BaIrIn2 (R3m), (11-20) surface, 9.3 Å film; r2SCAN; density of states within about 0.2 eV of the Fermi level: 0.775 states/eV per atom
tetragonal Fe3RuTi4(110) (#123), 6.3 Å slab; PBEsol; density of states within about 0.2 eV of the Fermi level: 1.007 states/eV per atom; spin polarisation near the Fermi level: -36.26 %; largest spin moment on one atom: 1.120 μB